Calculations on V substituting for Cr (site 1 of 2) in SrCr4Se8 (R-3m) (1 in 8) with DFT-r2SCAN yield a DOS within ~0.4 eV of E_F of 0.329 states/eV per atom, a spin polarisation of the electronic states near the Fermi level of 72.21 %, a total spin magnetic moment of the cell of 19.54 μ_B and a maximum local spin moment of 2.977 μ_B. Calculations on tetragonal Pt2Co (I41/amd, No. 141) with DFT-HSE06 yield a DOS within ~0.4 eV of E_F of 0.399 states/eV per atom, a spin polarisation of the electronic states near the Fermi level of -12.49 % and a maximum local spin moment of 2.490 μ_B. Calculations on Zn substituting for In in DyCu4In (F-43m) (1 in 4) with DFT-r2SCAN yield a DOS within ~0.4 eV of E_F of 0.637 states/eV per atom, a spin polarisation of the electronic states near the Fermi level of -53.29 %, a total spin magnetic moment of the cell of 20.02 μ_B and a maximum local spin moment of 4.913 μ_B. With rMS-RPBEl, we obtain for Ru substituting for Co in C15 NbCo2 (Fd-3m) (1 in 16) a DOS within ~0.4 eV of E_F of 1.426 states/eV per atom. With BLYP, we obtain for a neutral Sc-on-Ag antisite defect (Sc_Ag) in tetragonal AgSc2Si2 (P4/mbm, No. 127) (30-atom cell) a DOS within ~0.4 eV of E_F of 0.542 states/eV per atom. Calculations on Zn substituting for Au in AuF2 (Cmce) (1 in 8) with r²SCAN+D3(BJ) yield a DOS within ~0.4 eV of E_F of 0.339 states/eV per atom. Calculations on V6RhPt (Pm-3) with DFT-PBEsol yield a DOS within ~0.4 eV of E_F of 1.117 states/eV per atom. Calculations on a Ba-on-La substitution (Ba_La) in tetragonal La2MgSi2 (P4/mbm, No. 127) (1 in 12) with DFT (LDA) yield a DOS within ~0.4 eV of E_F of 0.506 states/eV per atom. Calculations on a neutral Bi-on-Cu antisite (6-fold site) in Cu7BiO12 (Im-3) (40-atom cell) with DFT-HSE06 yield a DOS within ~0.4 eV of E_F of 0.220 states/eV per atom. Calculations on orthorhombic CuAgNiCo (Pmm2, No. 25) with DFT-PBEsol yield a DOS within ~0.4 eV of E_F of 1.094 states/eV per atom, a spin polarisation of the electronic states near the Fermi level of -63.83 % and a maximum local spin moment of 1.720 μ_B. Calculations on an Al-on-Si substitution (Al_Si) (site 2 of 4) in triclinic Sn4Si4C5Ge3 (P1, No. 1) (1 in 8) with v2-sregTM yield a DOS within ~0.4 eV of E_F of 0.087 states/eV per atom. Calculations on a neutral Cu vacancy (4-fold site) in Ca2Cu3ZnGe4 (P-4m2) (30-atom cell) with BEEF-vdW yield a DOS within ~0.4 eV of E_F of 0.357 states/eV per atom. Calculations on tetragonal RhIr2Nb (P4/mmm, No. 123) with DFT-HSE06 yield a DOS within ~0.4 eV of E_F of 0.293 states/eV per atom, a VRH shear modulus G of 215.2 GPa, a Hill-averaged Young's modulus of 531.4 GPa, an elastic constant C11 of 558.4 GPa, an elastic constant C12 of 210.9 GPa and an elastic constant C13 of 229.0 GPa. With r²SCAN+rVV10, we obtain for tetragonal NiIr3Sc4 (I4/mmm, No. 139) a DOS within ~0.4 eV of E_F of 0.407 states/eV per atom. Calculations on a neutral Sn-on-Hf antisite defect (Sn_Hf) (site 2 of 3) in triclinic Hf5C3Sn2 (P-1, No. 2) (30-atom cell) with DFT-PBEsol yield a DOS within ~0.4 eV of E_F of 0.302 states/eV per atom. With DFT-r2SCAN, we obtain for Ti substituting for Cr in A15 Cr3Rh (Pm-3n) (1 in 24) (remark: doubtful) a DOS within ~0.4 eV of E_F of 0.970 states/eV per atom, a spin polarisation of the electronic states near the Fermi level of 0.77 %, a total spin magnetic moment of the cell of 2.559 μ_B and a maximum local spin moment of 2.416 μ_B.